With HSE06 hybrid DFT, we obtain for CdMnCr4Se8 (F-43m) a theoretical bandgap energy of 1.18 eV.
With r2SCAN+D3(BJ), we obtain for CaHN (I4mm) (at the lattice parameters of SrHN) a static dielectric constant ε0 of 88.8.
Calculations on MoW5 (C2/m) with HSEsol yield an electronic DOS in a window of about ±0.2 eV centered on the Fermi energy of 0.337 states/eV per atom.
When S (orthorhombic (rhombic), Fddd) is measured, the highest zone-centre phonon is 477 cm⁻¹ (100 K, Raman-active Ag internal mode, Raman scattering). Calculations on S (Cmcm) with PET-OMat-S+D3(BJ) (machine-learned potential) (remark: without LO-TO splitting) yield a highest Γ-point phonon frequency of 730 cm-1.